Simulation summary

[GFN1-xTB (tight binding)] Mo3ReS8 in Imm2 (remark: doubtful: it relaxed to a cell whose proportions differ from the given one's by over 8%): bulk modulus B0 = 52 GPa
[GFN1-xTB (tight binding)] GaAlAsP in I212121: bulk modulus B0 = 65 GPa
[r2SCAN] Cu4SO in P-43m: bulk modulus B0 = 96 GPa
[PET-OMat-S (machine-learned potential)] Hf2Zr2CN3 in R3m: bulk modulus B0 = 236 GPa